DFT results

Compound & System & Theory & Remark & E$_{ad}$ (negative values indicate attraction to the surface) [eV] \\
\hline
HCl on the 2×1 Si(100) surface, each dimer half OH- and half H-terminated, with the OH ends all on one side of the row & adsorbed as the whole molecule, 0.85 per square nanometre & r2SCAN+rVV10 & not checked against measurements & -0.53 \\
trisilylamine adsorbed on fluorinated α-Al2O3(0001), with 15.3 bridging F per nm² & adsorbed as the whole molecule, 0.73 per square nanometre & rev-vdW-DF2//r2SCAN+rVV10 & not checked against measurements & -0.36 \\
NH$_{3}$ on the monoclinic ZrO$_{2}$($\bar{1}$11) facet, hydroxylated with 2.3 terminal and 2.3 bridging OH per nm² and carrying 2.3 H$_{2}$O per nm² & adsorbed as the whole molecule, 0.75 per square nanometre & r2SCAN+rVV10 & not checked against measurements & -1.16 \\
tricarbonyl(1,3-cyclohexadiene)ruthenium adsorbed on hydroxylated monoclinic HfO2(-111), with 2.3 terminal OH and 2.3 bridging OH per nm² & adsorbed as the whole molecule, 0.76 per square nanometre & ωB97M-V//r2SCAN+rVV10 & not checked against measurements & -1.06 \\